Relaxed structures from a DFT study of interstitial H near the interface of amorphous HfO2 on monolayer MoS2

They can include metastable forms and reference structures, such as a clean host or a free molecule. Learned potentials proposed many of the starting structures, and made any amorphous part.

A periodic cell (H9Hf46Mo16O96S32, charge -1), relaxed in r2SCAN+rVV10:
199
Lattice="12.6898 0 0 0 10.9897 0 0 0 19.6023" pbc="T T T"
S 7.58 1.438 1.39
S 1.327 1.402 1.532
S 4.471 1.419 1.549
S 6.059 4.148 1.532
S 9.258 4.116 1.538
S 12.415 4.109 1.54
S 1.327 6.876 1.518
S 4.473 6.926 1.545
S 7.662 6.914 1.496
S 10.845 6.852 1.475
S 12.478 9.632 1.493
S 2.932 9.664 1.524
S 9.299 9.712 1.545
S 10.803 1.356 1.627
S 2.884 4.143 1.564
S 6.084 9.688 1.555
Mo 10.926 8.669 3.035
Mo 12.491 0.426 3.091
Mo 2.889 0.496 3.104
Mo 6.11 0.556 3.098
Mo 9.012 0.604 3.097
Mo 1.306 3.218 3.121
Mo 4.477 3.246 3.104
Mo 7.636 3.184 3.077
Mo 10.832 3.23 3.123
Mo 2.907 5.981 3.096
Mo 6.082 6.003 3.067
Mo 9.237 5.983 3.054
Mo 12.418 5.959 3.071
Mo 1.349 8.712 3.064
Mo 7.68 8.739 3.058
Mo 4.498 8.754 3.095
S 9.3 9.656 4.543
S 10.78 1.334 4.639
S 6.082 4.176 4.628
S 9.223 4.158 4.645
S 1.322 6.886 4.636
S 4.511 6.912 4.636
S 7.674 6.922 4.613
S 10.822 6.875 4.609
S 2.914 9.637 4.649
S 12.465 9.589 4.608
S 6.108 9.664 4.648
S 1.302 1.381 4.668
S 4.484 1.414 4.658
S 2.909 4.16 4.673
S 12.411 4.156 4.663
S 7.572 1.472 4.785
H 9.01 10.102 6.632
H 11.396 7.418 6.821
H 8.986 3.374 7.127
O 2.484 2.025 7.25
O 11.929 10.668 7.298
O 12.049 2.571 7.383
H 6.29 5.411 7.383
O 12.188 7.498 7.373
O 9.167 10.725 7.358
Hf 10.716 1.178 7.471
O 1.583 4.741 7.624
O 6.681 6.282 7.562
O 3.635 6.605 7.621
O 5.327 3.855 7.783
O 4.306 9.769 7.838
O 8.938 2.817 7.926
O 1.91 9.754 7.998
Hf 3.592 4.711 8.236
Hf 3.098 0.496 8.321
O 5.164 1.069 8.267
Hf 1.034 2.832 8.352
O 11.044 4.965 8.377
Hf 12.662 9.275 8.41
O 7.558 8.949 8.486
Hf 6.593 2.57 8.623
Hf 0.115 5.814 8.565
Hf 3.262 8.191 8.65
Hf 5.982 10.194 8.838
O 1.31 7.483 9.097
O 7.5 0.652 9.242
O 1.04 1.097 9.32
Hf 7.199 7.021 9.253
O 10.44 0.722 9.41
O 9.112 6.402 9.419
O 10.713 8.826 9.419
Hf 9.109 10.042 9.382
O 3.005 3.182 9.574
O 7.47 4.385 9.557
Hf 9.606 4.37 9.6
O 5.29 8.051 9.589
O 0.647 4.246 9.95
O 3.672 5.564 10.128
O 3.16 0.162 10.33
O 12.182 6.53 10.449
O 0.443 9.681 10.377
O 5.962 2.518 10.507
O 11.142 3.173 10.585
O 3.065 8.276 10.798
O 8.441 8.515 10.85
O 5.788 10.557 10.776
Hf 10.207 7.332 10.931
O 8.572 2.634 11.006
O 6.513 6.207 11.097
Hf 1.16 0.495 11.203
Hf 0.88 7.907 11.189
Hf 10.317 1.542 11.295
Hf 4.625 6.923 11.31
O 8.882 10.906 11.311
Hf 7.113 1.046 11.405
Hf 2.886 4.011 11.396
O 10.25 5.317 11.384
Hf 6.838 4.143 11.536
Hf 12.194 4.67 11.628
Hf 4.032 10.145 11.84
O 1.5 5.485 11.969
O 1.777 2.296 12.088
O 11.631 8.257 12.132
O 12.036 0.739 12.231
O 4.86 4.29 12.234
O 5.267 8.578 12.481
O 2.078 10.239 12.509
Hf 8.25 9.282 12.753
O 6.846 2.419 13.031
O 8.193 4.66 13.029
O 9.285 7.383 12.994
O 4.515 0.568 13.069
O 1.504 7.897 13.057
O 3.761 6.559 13.167
O 7.131 10.869 13.174
O 9.791 1.675 13.294
O 12.32 3.587 13.37
O 9.934 9.828 13.551
O 2.774 4.036 13.658
O 12.199 6.163 13.654
Hf 1.8 6.083 13.997
Hf 11.144 0.356 14.149
Hf 1.335 2.599 14.123
Hf 11.07 7.941 14.055
O 6.036 5.959 14.179
Hf 8.524 3.002 14.279
Hf 5.052 7.762 14.339
Hf 5.888 0.875 14.434
Hf 4.639 4.485 14.411
Hf 8.068 6.276 14.386
O 7.212 8.313 14.41
Hf 1.615 9.458 14.399
O 12.254 9.6 14.563
O 1.721 0.546 14.678
O 3.578 9.107 14.857
O 4.777 2.513 15.084
O 10.011 6.168 15.138
Hf 11.58 4.79 15.15
O 12.449 1.759 15.329
O 0.949 4.574 15.321
O 10.206 3.271 15.431
O 1.375 7.538 15.393
O 7.506 1.775 15.547
O 7.827 4.521 15.5
O 3.445 5.815 15.484
O 5.753 10.308 15.701
O 10.175 0.579 15.878
O 9.946 8.694 15.882
O 2.264 2.607 16.097
O 12.005 6.544 16.424
O 5.278 7.795 16.359
O 7.881 6.907 16.481
O 5.31 4.491 16.57
Hf 7.122 8.875 16.627
Hf 1.311 0.715 16.717
O 1.658 9.678 16.656
Hf 3.937 9.524 16.864
Hf 11.284 2.111 16.976
Hf 4.214 2.506 17.049
O 11.84 4.092 17.134
Hf 10.182 7.07 17.123
O 8.144 10.521 17.205
O 3.356 0.539 17.27
Hf 1.238 4.012 17.287
Hf 7.236 5.035 17.331
Hf 0.851 7.734 17.262
Hf 10.321 10.103 17.34
O 12.09 0.125 17.407
Hf 7.637 1.504 17.519
Hf 3.838 6.003 17.452
O 1.646 5.937 17.848
O 3.087 7.92 17.783
O 5.748 1.6 17.889
O 11.621 8.466 17.917
O 0.538 2.226 17.973
O 3.255 4.021 18.026
O 7.911 3.373 18.068
O 9.184 5.62 18.222
O 5.694 9.349 18.154
O 9.784 1.264 18.312
O 8.985 8.479 18.252
O 5.707 6.038 18.492
H 9.54 4.907 18.768
H 5.892 10.011 18.831
H 5.87 6.692 19.184
H 8.894 8.44 19.215
H 9.974 1.41 19.265

A periodic cell (H9Hf46Mo16O96S32, net moment 1 μB), relaxed in r2SCAN+rVV10:
199
Lattice="12.6898 0 0 0 10.9897 0 0 0 19.6023" pbc="T T T"
H 10.352 10.311 0.406
S 9.462 9.763 1.347
S 1.438 1.436 1.541
S 7.726 1.438 1.496
S 10.969 1.465 1.52
S 6.152 4.178 1.535
S 9.358 4.165 1.512
S 12.551 4.168 1.524
S 1.446 6.919 1.525
S 7.735 6.937 1.522
S 10.949 6.893 1.465
S 3.031 9.686 1.544
S 12.587 9.685 1.479
S 4.573 1.435 1.556
S 3.006 4.176 1.577
S 4.57 6.944 1.587
S 6.168 9.673 1.574
Mo 9.351 0.533 3.021
Mo 9.345 6.014 3.038
Mo 10.969 8.755 2.982
Mo 2.998 0.516 3.119
Mo 6.173 0.519 3.099
Mo 12.532 0.507 3.073
Mo 1.419 3.256 3.119
Mo 4.591 3.26 3.121
Mo 7.76 3.264 3.061
Mo 10.948 3.277 3.084
Mo 3.003 6.009 3.125
Mo 6.174 6.004 3.101
Mo 12.531 6.01 3.061
Mo 7.716 8.728 3.134
Mo 1.435 8.753 3.073
Mo 4.585 8.768 3.133
S 9.377 9.654 4.523
S 7.775 1.436 4.619
S 10.905 1.419 4.618
S 9.346 4.195 4.619
S 12.514 4.202 4.648
S 10.92 6.941 4.565
S 12.515 9.642 4.587
S 1.385 1.41 4.655
S 4.592 1.428 4.676
S 3.011 4.176 4.69
S 6.198 4.172 4.651
S 1.405 6.93 4.652
S 4.601 6.921 4.678
S 7.775 6.902 4.652
S 2.983 9.668 4.673
S 6.175 9.685 4.697
H 9.03 10.098 6.661
H 11.217 7.434 6.979
H 8.988 3.4 7.143
O 2.462 2.037 7.222
O 12.03 2.569 7.327
O 11.859 10.655 7.255
O 9.11 10.782 7.337
H 6.255 5.418 7.412
O 12.098 7.508 7.365
Hf 10.688 1.189 7.535
O 6.663 6.293 7.537
O 1.551 4.756 7.599
O 3.6 6.613 7.611
O 5.288 3.864 7.769
O 4.268 9.785 7.81
O 8.913 2.804 7.908
O 1.866 9.771 7.954
O 5.13 1.079 8.249
Hf 3.061 0.508 8.309
Hf 1.003 2.846 8.335
Hf 3.555 4.718 8.251
O 10.977 4.978 8.334
Hf 12.62 9.284 8.399
O 7.526 8.962 8.467
Hf 6.551 2.58 8.643
Hf 0.062 5.812 8.556
Hf 3.215 8.209 8.625
Hf 5.941 10.198 8.833
O 1.258 7.502 9.051
O 7.462 0.663 9.233
Hf 7.161 7.028 9.249
O 0.999 1.099 9.285
O 10.431 0.707 9.431
O 9.074 6.422 9.411
O 10.666 8.838 9.4
Hf 9.06 10.05 9.393
O 7.433 4.396 9.545
O 2.94 3.189 9.569
Hf 9.567 4.39 9.599
O 5.256 8.073 9.564
O 0.552 4.249 9.896
O 3.661 5.547 10.137
O 3.127 0.17 10.312
O 12.152 6.536 10.434
O 0.403 9.693 10.352
O 5.908 2.528 10.507
O 11.084 3.182 10.569
O 3.018 8.282 10.757
O 8.403 8.53 10.84
O 5.751 10.562 10.768
Hf 10.174 7.344 10.929
O 8.519 2.643 10.997
O 6.462 6.215 11.086
Hf 1.127 0.511 11.181
Hf 0.84 7.923 11.168
Hf 10.271 1.559 11.309
Hf 4.579 6.956 11.292
O 8.837 10.922 11.303
Hf 7.064 1.054 11.415
Hf 2.896 3.991 11.426
O 10.217 5.33 11.371
Hf 6.805 4.152 11.542
Hf 12.161 4.666 11.626
Hf 3.998 10.175 11.846
O 1.472 5.433 11.952
O 1.75 2.295 12.079
O 11.604 8.254 12.119
O 12.01 0.751 12.19
O 4.841 4.252 12.262
O 5.201 8.592 12.477
O 2.034 10.236 12.482
Hf 8.227 9.291 12.753
O 4.502 0.611 13.044
O 6.82 2.427 13.027
O 8.161 4.672 13.02
O 9.247 7.387 12.98
O 1.472 7.88 13.029
O 3.721 6.547 13.133
O 7.101 10.873 13.174
O 9.776 1.689 13.29
O 12.275 3.572 13.358
O 9.924 9.828 13.511
O 12.163 6.145 13.638
O 2.748 4.021 13.668
Hf 1.757 6.067 13.98
Hf 11.03 7.933 14.05
Hf 11.154 0.351 14.126
Hf 1.292 2.59 14.13
O 5.991 5.95 14.181
Hf 8.504 3.012 14.272
Hf 4.997 7.746 14.327
Hf 5.865 0.881 14.442
Hf 4.609 4.463 14.43
Hf 8.025 6.28 14.379
O 7.158 8.313 14.386
Hf 1.574 9.448 14.376
O 12.222 9.58 14.551
O 1.676 0.535 14.658
O 3.528 9.096 14.833
O 4.757 2.5 15.121
O 9.966 6.16 15.122
Hf 11.538 4.774 15.16
O 12.415 1.758 15.339
O 0.908 4.56 15.314
O 1.341 7.528 15.373
O 7.493 1.785 15.528
O 10.156 3.267 15.453
O 7.78 4.523 15.498
O 3.408 5.821 15.465
O 5.679 10.298 15.665
O 10.15 0.539 15.796
O 9.88 8.704 15.86
O 2.233 2.59 16.099
O 11.956 6.557 16.391
O 5.219 7.794 16.356
O 7.822 6.921 16.462
O 5.259 4.499 16.59
Hf 7.059 8.887 16.581
O 1.612 9.672 16.639
Hf 1.249 0.716 16.706
Hf 3.872 9.511 16.843
Hf 11.192 2.089 17.027
Hf 4.203 2.46 17.086
Hf 10.134 7.105 17.092
O 11.801 4.089 17.15
Hf 0.793 7.729 17.235
O 8.051 10.527 17.151
O 3.314 0.527 17.288
Hf 1.194 3.982 17.284
Hf 7.17 5.064 17.316
Hf 10.228 10.179 17.323
O 12.04 0.118 17.393
Hf 3.775 5.989 17.436
Hf 7.716 1.551 17.497
O 1.591 5.925 17.837
O 3.038 7.912 17.794
O 5.772 1.575 17.91
O 11.562 8.466 17.919
O 0.51 2.21 18.003
O 3.217 3.999 18.041
O 7.812 3.435 18.129
O 5.629 9.42 18.141
O 9.719 1.266 18.189
O 9.136 5.665 18.225
O 8.901 8.501 18.239
O 5.642 6.088 18.506
H 9.511 4.878 18.639
H 5.826 10.275 18.552
H 5.8 6.89 19.019
H 8.723 8.254 19.155

A periodic cell (H9Hf46Mo16O96S32, net moment 1 μB), relaxed in r2SCAN+rVV10:
199
Lattice="12.6898 0 0 0 10.9897 0 0 0 19.6023" pbc="T T T"
H 1.339 0.423 0.358
S 1.354 1.367 1.379
S 4.518 1.488 1.515
S 7.677 1.476 1.492
S 10.867 1.492 1.517
S 6.09 4.214 1.519
S 9.295 4.199 1.518
S 12.48 4.205 1.548
S 1.363 6.946 1.524
S 10.875 6.935 1.48
S 7.678 6.955 1.492
S 2.959 9.696 1.504
S 6.096 9.723 1.526
S 9.282 9.735 1.488
S 12.468 9.692 1.468
S 2.914 4.216 1.584
S 4.498 6.97 1.551
Mo 2.932 0.541 3.048
Mo 12.453 0.528 3.031
Mo 9.27 0.563 3.047
Mo 9.274 6.048 3.045
Mo 7.689 8.793 3.042
Mo 10.879 8.783 3.014
Mo 6.102 0.56 3.071
Mo 4.521 3.3 3.096
Mo 7.69 3.304 3.059
Mo 10.877 3.308 3.092
Mo 2.942 6.056 3.117
Mo 6.106 6.051 3.072
Mo 12.451 6.053 3.079
Mo 1.359 8.789 3.053
Mo 4.527 8.801 3.089
Mo 1.343 3.351 3.186
S 1.328 1.441 4.596
S 10.851 1.446 4.617
S 4.51 1.458 4.633
S 7.689 1.475 4.62
S 6.122 4.223 4.63
S 9.269 4.229 4.625
S 1.345 6.981 4.646
S 7.701 6.975 4.609
S 10.841 6.977 4.59
S 2.928 9.718 4.628
S 6.126 9.717 4.636
S 9.293 9.688 4.551
S 12.456 9.691 4.576
S 2.97 4.235 4.704
S 12.426 4.258 4.685
S 4.545 6.978 4.654
H 9.005 10.103 6.672
H 11.237 7.419 6.982
H 9.009 3.393 7.145
O 2.474 2.014 7.205
O 12.052 2.56 7.324
O 11.879 10.646 7.259
O 9.131 10.78 7.347
H 6.286 5.408 7.409
O 12.12 7.495 7.366
Hf 10.71 1.182 7.537
O 6.697 6.282 7.533
O 1.576 4.745 7.598
O 3.628 6.604 7.607
O 5.315 3.854 7.767
O 4.293 9.773 7.805
O 8.937 2.795 7.909
O 1.889 9.757 7.952
O 5.154 1.068 8.244
Hf 3.582 4.71 8.245
Hf 3.084 0.495 8.302
Hf 1.029 2.833 8.326
O 11.003 4.966 8.337
Hf 12.643 9.271 8.396
O 7.551 8.955 8.465
Hf 6.576 2.569 8.643
Hf 0.087 5.799 8.556
Hf 3.241 8.198 8.623
Hf 5.964 10.19 8.833
O 1.284 7.489 9.05
O 7.484 0.655 9.238
Hf 7.188 7.021 9.246
O 1.025 1.089 9.283
O 10.455 0.699 9.434
O 9.099 6.41 9.413
O 10.691 8.828 9.4
Hf 9.086 10.041 9.395
O 7.459 4.383 9.546
O 2.968 3.176 9.558
Hf 9.593 4.378 9.601
O 5.282 8.062 9.562
O 0.581 4.235 9.895
O 3.686 5.535 10.132
O 3.153 0.155 10.306
O 0.427 9.682 10.349
O 12.178 6.524 10.435
O 5.933 2.518 10.508
O 11.111 3.17 10.57
O 3.045 8.268 10.756
O 8.428 8.518 10.839
O 5.776 10.551 10.768
Hf 10.2 7.332 10.929
O 8.546 2.633 11.001
O 6.488 6.205 11.082
Hf 1.152 0.498 11.178
Hf 0.867 7.912 11.166
Hf 10.299 1.548 11.313
Hf 4.604 6.942 11.29
O 8.864 10.911 11.305
Hf 7.09 1.044 11.415
Hf 2.92 3.977 11.418
O 10.244 5.318 11.372
Hf 6.832 4.143 11.543
Hf 12.188 4.653 11.625
Hf 4.023 10.163 11.843
O 1.5 5.419 11.951
O 1.777 2.282 12.074
O 11.631 8.242 12.119
O 12.037 0.739 12.192
O 4.866 4.245 12.257
O 5.229 8.58 12.473
O 2.059 10.22 12.476
Hf 8.252 9.279 12.751
O 4.528 0.598 13.042
O 6.847 2.418 13.029
O 8.188 4.662 13.022
O 9.274 7.375 12.98
O 1.501 7.865 13.026
O 3.751 6.534 13.136
O 7.128 10.862 13.172
O 9.801 1.676 13.295
O 12.304 3.56 13.358
O 9.948 9.815 13.514
O 12.192 6.134 13.645
O 2.776 4.007 13.663
Hf 1.783 6.053 13.98
Hf 11.056 7.924 14.049
Hf 11.177 0.337 14.13
Hf 1.322 2.578 14.125
O 6.021 5.939 14.183
Hf 8.533 3.002 14.273
Hf 5.028 7.736 14.323
Hf 5.893 0.871 14.438
Hf 4.636 4.454 14.427
Hf 8.057 6.27 14.383
O 7.188 8.303 14.385
Hf 1.601 9.433 14.371
O 12.252 9.57 14.544
O 1.71 0.522 14.649
O 3.555 9.081 14.827
O 4.787 2.491 15.119
O 10 6.155 15.125
Hf 11.569 4.761 15.166
O 12.448 1.739 15.341
O 0.938 4.543 15.314
O 1.362 7.514 15.371
O 7.525 1.772 15.528
O 10.187 3.253 15.456
O 7.815 4.514 15.503
O 3.433 5.803 15.467
O 5.707 10.285 15.658
O 10.188 0.516 15.809
O 9.927 8.697 15.871
O 2.267 2.576 16.094
O 11.991 6.523 16.414
O 5.246 7.782 16.352
O 7.853 6.917 16.465
O 5.29 4.489 16.59
Hf 7.085 8.879 16.577
O 1.642 9.659 16.633
Hf 1.28 0.7 16.693
Hf 3.898 9.496 16.836
Hf 11.226 2.069 17.031
Hf 4.236 2.445 17.084
Hf 10.173 7.096 17.099
O 11.84 4.061 17.154
Hf 0.827 7.711 17.238
O 8.08 10.512 17.157
O 3.338 0.513 17.294
Hf 1.231 3.966 17.284
Hf 7.2 5.056 17.319
O 12.078 0.108 17.412
Hf 3.807 5.972 17.436
Hf 10.261 10.166 17.352
Hf 7.747 1.539 17.497
O 1.632 5.905 17.839
O 3.066 7.9 17.791
O 5.801 1.549 17.903
O 11.61 8.452 17.922
O 0.563 2.188 18.013
O 3.254 3.978 18.044
O 7.825 3.422 18.135
O 5.655 9.415 18.132
O 9.747 1.26 18.188
O 9.172 5.643 18.214
O 8.955 8.491 18.246
O 5.673 6.087 18.504
H 5.851 10.279 18.524
H 9.547 4.858 18.631
H 5.832 6.899 19.002
H 8.823 8.302 19.181

A periodic cell (H9Hf46Mo16O96S32, charge +1), relaxed in r2SCAN+rVV10:
199
Lattice="12.6898 0 0 0 10.9897 0 0 0 19.6023" pbc="T T T"
S 7.686 1.417 1.538
S 9.307 4.145 1.545
S 6.107 4.155 1.546
S 1.38 6.901 1.537
S 7.693 6.908 1.516
S 10.894 6.893 1.502
S 2.966 9.671 1.546
S 9.3 9.686 1.529
S 12.497 9.664 1.507
S 1.374 1.415 1.561
S 4.52 1.42 1.565
S 10.895 1.43 1.589
S 12.485 4.148 1.552
S 2.945 4.153 1.585
S 4.514 6.923 1.57
S 6.108 9.673 1.568
Mo 10.903 8.734 3.046
Mo 2.945 0.499 3.127
Mo 6.114 0.505 3.118
Mo 9.277 0.505 3.1
Mo 12.48 0.48 3.104
Mo 1.363 3.238 3.138
Mo 4.538 3.245 3.128
Mo 7.706 3.25 3.093
Mo 10.89 3.265 3.126
Mo 2.951 5.992 3.124
Mo 6.121 5.997 3.092
Mo 9.29 5.997 3.064
Mo 12.477 5.992 3.087
Mo 1.375 8.735 3.083
Mo 4.536 8.747 3.12
Mo 7.705 8.738 3.076
S 7.716 6.916 4.633
S 10.868 6.912 4.606
S 9.31 9.622 4.592
S 12.477 9.622 4.621
S 1.341 1.39 4.674
S 4.533 1.413 4.689
S 7.699 1.427 4.666
S 10.862 1.404 4.66
S 2.962 4.164 4.696
S 6.136 4.176 4.658
S 9.286 4.187 4.654
S 12.469 4.188 4.676
S 1.363 6.913 4.662
S 4.551 6.91 4.67
S 2.942 9.645 4.672
S 6.137 9.652 4.672
H 9.019 10.112 6.689
H 11.228 7.428 7.004
O 2.467 2.024 7.212
H 9.02 3.399 7.151
O 12.049 2.576 7.326
O 11.877 10.66 7.265
H 6.279 5.42 7.41
O 12.117 7.508 7.372
O 9.131 10.797 7.359
O 6.686 6.296 7.533
Hf 10.711 1.197 7.556
O 1.571 4.758 7.597
O 3.618 6.623 7.597
O 5.309 3.87 7.761
O 4.287 9.787 7.813
O 8.944 2.803 7.917
O 1.885 9.772 7.961
O 5.15 1.081 8.245
Hf 3.577 4.73 8.237
Hf 3.078 0.508 8.31
Hf 1.024 2.847 8.331
O 11.01 4.977 8.348
Hf 12.638 9.286 8.401
O 7.548 8.97 8.466
Hf 6.568 2.584 8.635
Hf 0.091 5.818 8.56
Hf 3.238 8.209 8.628
Hf 5.96 10.205 8.833
O 1.282 7.505 9.06
O 7.482 0.67 9.245
Hf 7.184 7.04 9.241
O 1.006 1.109 9.295
O 9.093 6.419 9.413
O 10.683 8.836 9.402
Hf 9.083 10.053 9.402
O 10.458 0.706 9.454
O 7.458 4.387 9.54
O 2.972 3.19 9.551
Hf 9.591 4.388 9.602
O 5.274 8.071 9.567
O 0.598 4.254 9.908
O 3.667 5.562 10.122
O 3.13 0.172 10.314
O 12.172 6.542 10.441
O 0.415 9.697 10.357
O 5.929 2.534 10.503
O 11.116 3.178 10.577
O 3.041 8.285 10.771
O 8.419 8.53 10.841
O 5.758 10.572 10.765
Hf 10.191 7.343 10.926
O 8.546 2.647 11.016
O 6.489 6.217 11.076
Hf 1.131 0.51 11.186
Hf 0.862 7.928 11.171
Hf 10.295 1.561 11.324
Hf 4.605 6.945 11.292
O 8.86 10.921 11.317
Hf 7.085 1.058 11.405
Hf 2.898 4 11.398
O 10.238 5.329 11.374
Hf 6.823 4.158 11.528
Hf 12.184 4.673 11.62
Hf 4.005 10.161 11.83
O 1.496 5.453 11.953
O 1.76 2.301 12.073
O 11.614 8.272 12.122
O 12.02 0.747 12.241
O 4.852 4.286 12.239
O 5.235 8.589 12.473
O 2.044 10.24 12.488
Hf 8.234 9.293 12.75
O 4.481 0.594 13.049
O 6.821 2.433 13.025
O 8.175 4.677 13.019
O 9.266 7.393 12.983
O 1.487 7.891 13.036
O 3.745 6.559 13.148
O 7.099 10.873 13.162
O 9.773 1.676 13.31
O 12.299 3.58 13.359
O 12.183 6.155 13.623
O 9.918 9.832 13.553
O 2.769 4.025 13.655
Hf 1.79 6.077 13.976
Hf 11.059 7.938 14.041
Hf 1.322 2.595 14.112
Hf 11.131 0.35 14.154
O 6.017 5.961 14.182
Hf 8.51 3.02 14.257
Hf 5.027 7.761 14.325
Hf 5.855 0.882 14.414
Hf 4.631 4.475 14.406
Hf 8.047 6.286 14.378
O 7.189 8.324 14.401
Hf 1.598 9.457 14.38
O 12.237 9.593 14.572
O 1.704 0.543 14.673
O 3.564 9.119 14.841
O 4.764 2.515 15.1
Hf 11.566 4.788 15.125
O 9.99 6.166 15.12
O 12.435 1.758 15.331
O 0.935 4.569 15.305
O 10.186 3.276 15.429
O 1.383 7.535 15.373
O 7.486 1.784 15.509
O 7.81 4.524 15.499
O 3.437 5.811 15.474
O 5.739 10.328 15.698
O 10.153 0.581 15.886
O 9.914 8.702 15.881
O 2.253 2.601 16.097
O 11.99 6.564 16.373
O 5.262 7.811 16.353
O 7.856 6.915 16.476
O 5.295 4.487 16.596
Hf 7.101 8.892 16.593
O 1.642 9.676 16.647
Hf 1.293 0.713 16.713
Hf 3.913 9.52 16.849
Hf 11.269 2.12 16.963
Hf 4.2 2.493 17.059
O 11.823 4.105 17.127
Hf 10.165 7.065 17.092
Hf 0.836 7.732 17.232
O 8.123 10.524 17.24
O 3.337 0.538 17.287
Hf 1.222 4.01 17.271
Hf 7.208 5.044 17.32
Hf 10.305 10.097 17.336
O 12.066 0.129 17.423
Hf 3.816 5.996 17.439
Hf 7.635 1.523 17.454
O 1.623 5.936 17.843
O 3.077 7.917 17.788
O 5.754 1.581 17.903
O 11.608 8.454 17.914
O 0.52 2.233 17.977
O 3.236 4.014 18.037
O 7.871 3.383 18.096
O 9.174 5.629 18.227
O 5.673 9.383 18.154
O 9.744 1.302 18.304
O 8.979 8.467 18.255
O 5.687 6.086 18.5
H 9.552 4.847 18.645
H 5.876 10.191 18.645
H 5.855 6.893 19.003
H 9.897 1.507 19.242
H 8.854 8.285 19.192
